DFT results

When the reaction OH(surface) + HF(g) → F(surface) + H2O(g) on rearranged variant of OH/a-Al<sub>2</sub>O<sub>3</sub> after 0.9 F-for-OH substitutions per nm² (1.11 nm² cell) is calculated with RPBE//r2SCAN+rVV10 (remark: not checked against measurements; one patch of a glass that a learned potential made), the ΔE<sub>r</sub> averaged over coverage from 0 to this value is -0.64 eV.
We ran optB88-vdW//r2SCAN+rVV10 on the reaction Ge2H6 → GeH2(GeH3)* + H* on bare Si(100), with buckled dimers (p(2×2)) (1.18 nm² cell) (remark: r2SCAN+rVV10 missed its lab check on barriers; a lower path may exist) and found that its reaction barrier from the adsorbed state is 0.23 eV and its ΔE‡ relative to the separated reactants is -0.53 eV.
When a free-standing (010) film of 5 cation layers cut from non-polar orthorhombic (Pbcn) ZrO2 (indexed on a 5.0 × 5.6 × 5.2 Å cell, bare) is calculated with r2SCAN+rVV10 (remark: not checked against measurements), the bulk energy of the parent phase with respect to monoclinic P21/c bulk is 142.5 meV per cation.
When the etch step *Mo + *F → MoF(g) (the Mo is an adatom, and takes F from the terrace) on Mo(110) with 0.9 F/nm² on the terrace (1.12 nm² cell) is calculated with r2SCAN+rVV10 (remark: not checked against measurements; a higher saddle may lie on the way), the ΔE‡ is 0.50 eV and the reverse reaction barrier with the products still adsorbed is 0.31 eV.
We ran r2SCAN on an interstitial O2 molecule in amorphous InGaZnO4 (cooled at 270 K/ps) (at a site beside a void where it rests at charge 0 as a triplet O2 molecule, with O bonded to In at 2.57 Å, and O bonded to no metal, Fermi level at the conduction band minimum, against O2 gas) (remark: a learned potential made the glass; not checked against measurements, and a related check on crystals missed; without dispersion; one site in one model) and found that its defect formation energy, q = 0 is 0.12 eV, its defect formation energy, q = -1 is -0.42 eV and its defect formation energy, q = -2 is -0.59 eV.
When a C atom (in a molecule with no bond to the surface; bonded to 2 H, C and S) of intact adsorbed HexSH on amorphous SiO<sub>2</sub> bearing 4.1 OH groups per square nanometer (coverage 0.69 per nm²) is calculated with r2SCAN+rVV10 (remark: one small patch, and a learned potential made the glass; the surface is metastable, as it has a lower form), the d_C-H is 1.09 Å, the internuclear distance of the carbon-carbon bond is 1.52 Å, the d_C-S is 1.83 Å and the height z (z = 0 at the top heavy atom of the adsorbate-free surface) is 0.0 Å.
We ran HSE06-D3(BJ)//r2SCAN+rVV10 on the reaction O-H* + HfCl4 → O-HfCl3* + HCl at a full inhibitor layer of aniline (bound by aniline + OH* → C6H6N* + H2O; 4.2 per nm²) on OH-covered Cu<sub>2</sub>O(100) (5.6 bridging OH per nm²), a model for native Cu oxide (1.43 nm² cell) (remark: not checked against measurements) and found that its ΔE‡ relative to the separated reactants is 1.28 eV, its reaction barrier from the adsorbed state is 1.83 eV, its ΔE‡ shift of the TS level by the inhibitor (inhibited − uninhibited, best site on each) is 2.21 eV, its ΔE<sub>rxn</sub> (separated reactants → adsorbed products) is 1.16 eV and its ΔE<sub>r</sub> for non-interacting reactants going to non-interacting products is 0.76 eV.
When a Tc atom occupying a Ga lattice site in monoclinic gallium oxide (lowest-energy structure taken separately for each charge) is calculated with r2SCAN (remark: not checked against measurements), the (2+/+) double donor level above the valence band is 0.30 eV, the pressure coefficient of the (+2/+1) transition level relative to the valence band maximum is 3 meV/GPa and the pressure coefficient of the (+2/+1) transition level relative to the conduction band, as depth below the CBM is 42 meV/GPa.
We ran r2SCAN on C2/m β-Ga<sub>2</sub>O<sub>3</sub> with 1.67% Zr substitution on the Ga sublattice (6.3×10²⁰ dopants/cm³) (periodic array of neutral dopants, site beside 6 O, at the undoped r2SCAN lattice, no spin-orbit coupling) (remark: the same calculation in HSE06 missed its lab check) and found that its Moss–Burstein shift from rigid-band filling of the pure host to the same electron concentration is 0.845 eV, its Drude effective mass of the dopant-free host with as many conduction electrons, modelled with rigid bands is 0.390 m₀ and its bare plasma energy for the same number of electrons in the rigid bands of the undoped host is 1.50 eV.
When polar Pca2₁ orthorhombic HfO<sub>2</sub> ((101) film at -3% biaxial strain, uniform polarization reversal with the polar and spacer layers swapping roles) is calculated with r2SCAN (remark: not checked against measurements), the switching barrier E<sub>b</sub> is 22.2 meV per formula unit and the ferroelectric polarization P<sub>s</sub> along c, half of the total reversal 2P_s is 57.5 μC/cm².
When the etch step *RuCl3 + *Cl → RuCl4(g) (the Ru is an adatom, and takes Cl from the terrace) on Ru(0001) with 1.0 Cl/nm² on the terrace (1.01 nm² cell) is calculated with rev-vdW-DF2//r2SCAN+rVV10 (remark: not checked against measurements; the initial surface has a lower form), the reaction energy to the adsorbed product in its lowest form found is -0.16 eV.
When the gas-phase ligand exchange Ta(CH3)3Cl2 + Si2H6 → TaH(CH3)2Cl2 + CH3SiH2SiH3 is calculated with PW6B95-D3(BJ)//ωB97X-D3(BJ) (remark: not checked against measurements), the enthalpy change from reactants to products at 298 K is -1.7 kJ/mol.
We ran r2SCAN on the O interstitial (O<sub>i</sub>) in cubic Pt (Fm-3m) (most stable site, O next to 4 Pt) (remark: run without spin, though r2SCAN would give the crystal moments) and found that its net Bader charge of oxygen is -0.77 e and its volume of the O atom's Bader basin is 7.4 Å3.
When BHCl<sub>2</sub> on Cu(111) is calculated with detailed balance with unit sticking on optB88-vdW//rev-vdW-DF2 (remark: the same calculation in rev-vdW-DF2 missed its lab check on binding energies), the log10 k<sub>des</sub> (s⁻¹) at 200 °C is 10.3, the log10 k<sub>des</sub> (s⁻¹) at 300 °C is 11.4 and the log10 k<sub>des</sub> (s⁻¹) at 400 °C is 12.0.
We ran r2SCAN+rVV10 on β-Si<sub>3</sub>N<sub>4</sub>(0001) with 6.0 NH<sub>2</sub> and 6.0 NH per nm², after replacing 6.0 NH<sub>2</sub> per nm² by Br (1.50 nm² cell) and found that its back-bond scission count per cell is 0.0.
When gaseous RuCp(CO)2⁺ (singlet, cation of: dicarbonyl(cyclopentadienyl)ruthenium) is calculated with ωB97X-D3(BJ), the shortest central atom–ligand distance d(Ru–C) is 1.944 Å, the maximum Ru–C distance (central atom to ligand) is 2.217 Å, the bond angle ∠(C–Ru–C) is 93 ° and the C–Ru–Cg angle (Cg = Cp ring centroid) is 124 °.
When Re on In's site in zinc-blende InP (F-43m) (neutral) is calculated with PBEsol (partly with r2SCAN force constants) + T-matrix and Boltzmann transport (remark: the same calculation in r2SCAN missed its lab check; from a small supercell, whose images affect the defect strongly), the lattice thermal conductivity at 300 K for a defect concentration of 1 × 10¹⁷ cm⁻³ is 51.0 W/m-K, the lattice thermal conductivity at 300 K for a defect concentration of 1 × 10¹⁸ cm⁻³ is 50.3 W/m-K, the phonon contribution to the thermal conductivity at 300 K with 1 × 10¹⁹ defects per cm³ is 44.6 W/m-K, the κ<sub>L</sub> at 300 K with 1 × 10²⁰ defects/cm³ is 27.1 W/m-K and the 300 K lattice thermal conductivity at a defect density of 1E21 cm-3 is 13.1 W/m-K.
We ran RPBE//rev-vdW-DF2 on AlCl adsorbed on Ir(111) (remark: the same calculation in rev-vdW-DF2 missed its lab check on binding energies) and found that its ΔG<sub>ads</sub> (harmonic approximation, 200 °C, 10 Pa) is -1.92 eV, its ΔG<sub>ads</sub> (harmonic approximation, 300 °C, 10 Pa) is -1.69 eV and its ΔG<sub>ads</sub> (harmonic approximation, 400 °C, 10 Pa) is -1.45 eV.
We ran r2SCAN-D4//ωB97X-D3(BJ) on the gas-phase ion-pair formation e⁻ + Zn(NHtBu)2 → Zn(NHtBu)⁻ + NHtBu⁺ (rearranged) + e⁻ (remark: not checked against measurements) and found that its 0 K thermochemical threshold energy is 7.02 eV.
We ran rev-vdW-DF2 on W in place of one Si atom 1.6 Å below the Ni/Si-terminated NiSi(010) surface (axes b < a < c) (remark: this method missed its lab check on pure metals; a host atom moved far off its site; metastable, as a structure with a displaced host atom lies lower) and found that its energy to replace one silicon atom with tungsten using the elemental solids as reservoirs is 2.11 eV and its ΔE<sub>seg</sub> (this site minus the equivalent site at 5.0 Å depth) is -1.12 eV.
When Mn on Si's site in 4H-SiC (P63mc) (4H polytype, charge -1, spin 2, on the quasi-cubic site of Si, about Cs symmetry, nucleus: Si with 4 C at 1.87 to 1.90 Å, 3.05 Å from the atom with the most spin) is calculated with DD-PBE0 on HSE06 geometries (remark: the isotropic part lacks core polarization), the ²⁹Si Fermi contact term is -6.21 MHz and the A<sub>dip</sub>(²⁹Si) (A∥ = A<sub>iso</sub> + 2A_dip) is -0.79 MHz.
We ran PBEsol on Mg interstitial migration in monoclinic ordered Hf<sub>0.5</sub>Zr<sub>0.5</sub>O<sub>2</sub> (Pc) (an ordered alloy, path: the lowest for long-range travel along one line, charge +2) (remark: a rival form or path lies close; not checked against measurements) and found that its lowest principal value of the elastic dipole difference, saddle point minus orientation-averaged ground state (positive = expansive) is -13.0 eV, its middle eigenvalue of ΔP = P<sub>saddle</sub> − ⟨P<sub>ground</sub> state⟩, with ⟨ ⟩ the average over orientations (positive for lattice expansion) is 0.4 eV and its highest principal value of the activation elastic dipole tensor (saddle point minus orientation-averaged ground state, positive for expansion) is 8.0 eV.
We ran ωB97X-D3(BJ) on gaseous AsH2Br⁺ (doublet, cation of: bromoarsine) and found that its q<sub>Hirshfeld</sub>(As) is 0.56 e, its Hirshfeld (stockholder) charge of each H atom is 0.10 e, its q<sub>Hirshfeld</sub>(Br) is 0.24 e, its Hirshfeld N<sub>α</sub> − N<sub>β</sub> for the As atom is 0.64, its Hirshfeld spin population on each H atom is 0.06 and its Hirshfeld N<sub>α</sub> − N<sub>β</sub> for the Br atom is 0.25.
When an isolated pair of neutral Co and Ru atoms (lowest electronic state found, head-on collision, by centre-of-mass energy) is calculated with scalar-relativistic LDA (remark: not checked against measurements), the minimum internuclear distance at a collision energy of 1000 eV is 0.600 Å and the minimum internuclear distance at a collision energy of 3000 eV is 0.4246 Å.